Simulation summary

RbNaNi2Rh2AlSi3 (P4mm); r2SCAN+rVV10; formation energy per atom -0.46 eV/atom